At the r2SCAN level, monoclinic Hf$_{2}$NiGa$_{3}$ [Cm, #8] shows a formation energy from the elements of -0.6 eV atom⁻¹.
At the r2SCAN level, orthorhombic TlPdSe [Pnma, #62] shows a formation energy from the elements of -0.3 eV atom⁻¹.